Computed values

DFT (LDA) predicts that silicon at the germanium position (SiGe) (site 2 of 2) in ordered Cd₀.₅Zn₀.₅GeAs₂ [I4̄] (1 in 8) has a theoretical gap between filled and empty levels of 0.056 eV.
EV93 gives sulfur at the nitrogen position (SN) (next to 1 Ga and 3 In) in In₂GaN₃ [C222₁] (1 in 12) a theoretical widest gap near the Fermi level of 0.275 eV and a theoretical gap between filled and empty levels of 0.000 eV.
hybrid DFT (HSE06) gives the (11-20) surface of Ce2O2S [P-3m1] (3.9 Å film) a magnetic moment of 0.40 μB/atom.
HSEsol gives Sc₄TiO₄Se₄ [C2/m] a theoretical band gap of 0.59 eV.
hybrid DFT (HSE06) predicts that magnesium at the lithium position (MgLi) in LiScTi₂O₆ [Pmc2₁] (1 in 4) (remark: doubtful: it includes the strain energy of another functional's geometry) has a substitution energy of 0.73 eV.
r²SCAN+SOC predicts that WMo2Si6 [Fmmm] has a volume of 13.4 Å³/atom.
DFT (r2SCAN) predicts that TaNb₂Si₆ [C222] has a density of 6.808 g/cm³, a mean distance to the nearest neighbour of 2.572 Å, a lattice constant a of 4.790 Å, a lattice constant b of 8.296 Å, a lattice constant c of 6.571 Å and a mean distance from Si to its 10 nearest neighbours of 2.693 Å.
hybrid DFT (HSE06) gives the (10-10) surface of TaMoSi [P-62m] (6.0 Å film) a work function of 4.57 eV.
rVV10 gives a sheet of TeO3 [C2/m] (3 layers) (remark: doubtful) a hole mass (harmonic mean over directions) of 7.251 m_e.
hybrid DFT (HSE06) predicts that niobium at the tantalum position (NbTa) in Na₃TaS₄ (sodium tetrathiotantalate) [I4̄2m] (1 in 5) has a theoretical widest gap near the Fermi level of 3.621 eV and a theoretical gap between filled and empty levels of 3.621 eV.
hybrid DFT (HSE06) gives NaLiZnO₂ [C2/m] a shortest distance between two atoms of 1.906 Å.
DFT (r2SCAN) predicts that La substituting for Y (next to 8 Mg and 6 Y) in SrMg5Y4 [P4/mmm] (1 in 16) has a density of states within about 0.4 eV of the Fermi level of 0.937 states/eV per atom.
PBEsol+DMFT gives ZrCoSi [Pnma] a largest lasting moment of a d shell in the paramagnet of 0.156 μB, a largest instantaneous moment of a d shell of 1.414 μB and a mass enhancement of the quasiparticles of 1.211.
SG4 predicts that neutral antisite gold on the zinc sublattice (AuZn) in CaAu₆Zn₆ [P6/mmm] (39-atom cell) has a density of states within about 0.4 eV of the Fermi level of 0.326 states/eV per atom.
hybrid DFT (HSE06) gives chlorine at the oxygen position (ClO) in ZrTi₂PdO [I4/mcm] (1 in 6) a density of states within about 0.4 eV of the Fermi level of 0.575 states/eV per atom.
DFT (PBEsol) predicts that the (112̄0) facet of La₂Al₂Se [R3̄m] (8.7 Å film) has a density of states within about 0.2 eV of the Fermi level of 0.674 states/eV per atom.
mBEEF predicts that a neutral barium vacancy (VBa) in BaMg₄GeSi₂ [P4/mmm] (32-atom cell) has a density of states within about 0.4 eV of the Fermi level of 0.222 states/eV per atom.
r²SCAN+rVV10 predicts that neutral antisite iron on the nickel sublattice (FeNi) in Fe₂CoNi [Cm] (36-atom cell) has a density of states within about 0.4 eV of the Fermi level of 0.840 states/eV per atom, a spin polarisation near the Fermi level of -66.91 %, a net spin moment of the cell of 74.82 μB and a largest spin moment on one atom of 3.038 μB.
DFT (PBEsol) gives the (010) surface of Co2Pt4CuAl [Cm] (5.4 Å film) a density of states within about 0.2 eV of the Fermi level of 1.112 states/eV per atom, a spin polarisation near the Fermi level of -53.11 % and a largest spin moment on one atom of 1.960 μB.
MS0 gives a neutral oxygen vacancy (VO) (site 2 of 3) in double perovskite LiLa₂ReO₆ (40-atom cell, from the pure elements) (remark: doubtful: it includes the strain energy of another functional's geometry) a formation energy of 5.27 eV.
DFT (PBEsol) predicts that the (010) facet of Tl₂PdClBr₃ [Amm2] (20.2 Å film) has an electron affinity of 4.15 eV.
DFT (PBEsol) predicts that a neutral Sc vacancy in rock-salt ScP [Fm-3m] (32-atom cell) has a density of states within about 0.4 eV of the Fermi level of 0.249 states/eV per atom.
DFT (r2SCAN) gives AgAlS₂O₈ [C2/m] an electron effective mass of 0.61 m_e.
DFT (r2SCAN) gives the (010) facet of Sc₂CuSe [Cmcm] (10.5 Å film) a density of states within about 0.2 eV of the Fermi level of 0.643 states/eV per atom.